Q: What does TASK give for CaNbVO6 [Cm, No. 8] ([010]–[100] shear strain: +4.5%)?
A: The theoretical direct band gap is 3.160 eV.